First-principles data

PBE+D3(BJ) run on 4H-SnS₂, nanosheet, 1 ML finished: electron affinity = 5.2 eV [measured: SnS2 (P-3m1): electron affinity = 4.16 eV (single crystal, 300 K, slight surface contamination, possible band bending, XPS and IPES)]
DFT-r2SCAN run on InGaSb₂ (Cm) (remark: doubtful: it includes the strain energy of another functional's geometry) finished: ΔH_f = -0.2 eV atom⁻¹
PBE+D3(BJ) run on BiSb₇Te₁₂ (R3m), nanosheet, 1 ML finished: ionization potential (IP) = 4.9 eV
DFT-PBE run on Pd₂Au₃Cu₂Si₃ (P2/m) finished: average DOS within approximately ±0.4 eV of the Fermi level = 0.333 states/eV per atom
HSEsol run on hexagonal InN (112̄0) surface, 5.4-Å-thick slab finished: ionization potential (IP) = 6.0 eV
DFT (LDA) run on In2SeS (C2/m), sheet, 1 layer (remark: doubtful: it includes the strain energy of another functional's geometry) finished: ΔH_f = -0.4 eV atom⁻¹
DFT-PBE run on TiMoCS (P-6m2), (11-20) surface, 8.0 Å film finished: surface energy σ = 1.6 J m-2
DFT-PBEsol run on WMo₃N₂ (100) surface (Imm2), 4.2-Å-thick slab (remark: doubtful) finished: average DOS within approximately ±0.2 eV of the Fermi level = 0.944 states/eV per atom
DFT (LDA) run on Be₄TiV (F4̄3m) finished: average DOS within approximately ±0.4 eV of the Fermi level = 0.881 states/eV per atom, spin polarization P close to the Fermi level = -15.69 %, max. atomic spin moment m_s = 0.683 μ_B
DFT-PBEsol run on WSeS, As substituting for Se in a sheet, 8.33% As (remark: doubtful) finished: work function = 5.2 eV
DFT-PBEsol run on YSc₃AlN₅ (Imm2) finished: atomic volume = 11 Å3/atom
DFT (LDA) run on matlockite-type SrFCl (P4/nmm) finished: computed band-gap energy = 5.6 eV
DFT-PBE run on Au₂InGa₂ (P6₃/mmc) finished: average DOS within approximately ±0.4 eV of the Fermi level = 0.363 states/eV per atom
DFT (LDA) run on AgInSn (P3m1), (11-20) surface, 5.0 Å film (remark: doubtful) finished: average DOS within approximately ±0.2 eV of the Fermi level = 0.429 states/eV per atom
HSE03 run on ScInO₃ (112̄0) surface (R3c), 5.4-Å-thick slab finished: computed band-gap energy = 3.2 eV
DFT-PBE run on KI, slab model of the (001) surface, ca. 11 Å thick, outermost potassium exchanged for cesium finished: electron affinity = 1.2 eV